Relaxed structures from a DFT study of the reaction H2* + Cl* → HCl* + H* on Co/Si-terminated CoSi(100) precovered with 8.5 Cl per nm²

They can include metastable forms and reference structures, such as a clean host or a free molecule. Learned potentials proposed many of the starting structures, and made any amorphous part.

A slab (Cl10Co48Si48), relaxed in rev-vdW-DF2 with the first 48 atoms held:
106
Lattice="12.4992 0 0 -3.1248 9.3744 0 0 0 22.5" pbc="T T F"
Co 0 2.219 6
Co 6.25 2.219 6
Co 3.125 5.344 6
Co 9.374 5.344 6
Co 0 8.469 6
Co 6.25 8.469 6
Si 0.983 0 6.055
Si 7.232 0 6.055
Si 4.107 3.125 6.055
Si 10.357 3.125 6.055
Si 0.983 6.25 6.055
Si 7.232 6.25 6.055
Si 4.687 0.58 6.874
Si 10.937 0.58 6.874
Co 2.468 1.562 6.929
Co 8.718 1.562 6.929
Si 1.562 3.704 6.874
Si 7.812 3.704 6.874
Co -0.657 4.687 6.929
Co 5.593 4.687 6.929
Si -1.562 6.829 6.874
Si 4.687 6.829 6.874
Co 2.468 7.812 6.929
Co 8.718 7.812 6.929
Co 4.687 2.468 8.21
Co 10.937 2.468 8.21
Co 1.562 5.593 8.21
Co 7.812 5.593 8.21
Co -1.562 8.718 8.21
Co 4.687 8.718 8.21
Si 0.58 1.562 8.264
Si 6.829 1.562 8.264
Si 3.704 4.687 8.264
Si 9.954 4.687 8.264
Si 0.58 7.812 8.264
Si 6.829 7.812 8.264
Co 5.344 0 9.139
Co 11.594 0 9.139
Si 3.125 0.983 9.084
Si 9.374 0.983 9.084
Co 2.219 3.125 9.139
Co 8.469 3.125 9.139
Si 0 4.107 9.084
Si 6.25 4.107 9.084
Co -0.906 6.25 9.139
Co 5.344 6.25 9.139
Si 3.125 7.232 9.084
Si 9.374 7.232 9.084
Co 0.005 2.207 10.41
Co 6.255 2.207 10.41
Co 3.148 5.361 10.404
Co 9.398 5.361 10.404
Co -0.001 8.463 10.439
Co 6.249 8.463 10.439
Si 4.106 3.098 10.473
Si 10.356 3.098 10.473
Si 0.989 6.261 10.469
Si 7.239 6.261 10.469
Si -2.142 9.351 10.537
Si 4.107 9.351 10.537
Co 2.481 1.533 11.311
Co 8.731 1.533 11.311
Si 1.585 3.667 11.286
Si 7.834 3.666 11.286
Co -0.642 4.627 11.299
Co 5.607 4.627 11.299
Si -1.53 6.793 11.327
Si 4.719 6.792 11.327
Si 4.636 0.552 11.367
Si 10.886 0.551 11.367
Co 2.508 7.794 11.36
Co 8.758 7.794 11.36
Co 1.578 5.58 12.52
Co 7.827 5.58 12.52
Co 4.752 2.492 12.587
Co 11 2.492 12.587
Si 0.63 1.537 12.727
Si 6.88 1.537 12.727
Si 3.688 4.699 12.716
Si 9.937 4.699 12.715
Co -1.601 8.602 12.729
Co 4.648 8.601 12.727
Si 0.621 7.748 12.773
Si 6.87 7.749 12.771
Co 2.25 3.076 13.433
Co 8.499 3.076 13.433
Co -0.881 6.109 13.409
Co 5.369 6.109 13.411
Co 2.227 9.309 13.436
Co 8.476 9.308 13.435
Si 0.135 3.994 13.51
Si 6.385 3.995 13.509
Si 3.142 7.061 13.674
Si 9.392 7.061 13.673
Si 9.905 1.447 14.285
Si 3.659 1.452 14.289
Cl -0.933 9.257 14.876
Cl 5.316 9.252 14.875
Cl -0.529 4.892 15.413
Cl 5.718 4.897 15.411
Cl 5.193 0.673 15.665
Cl 11.44 0.671 15.663
Cl 2.695 2.949 15.689
Cl 8.948 2.941 15.689
Cl 2.744 6.736 15.724
Cl 8.996 6.735 15.723
